DFT results

[PBEsol on HSE06 geometries] diamond cubic Si [Fd-3m], Zn on Si's site next to interstitial Ni, charge 0, spin 1, about C3v symmetry, nucleus: Ni with 1 Zn at 2.30 Å and 6 Si at 2.48 to 2.59 Å, part of the defect and with the most spin (remark: transition-metal guests' couplings missed their lab check; the ground state is unsure; the orbital term is left out, and may be large): dipolar hyperfine parameter T for ⁶¹Ni (A_∥ = A_iso + 2T) = -4.93 MHz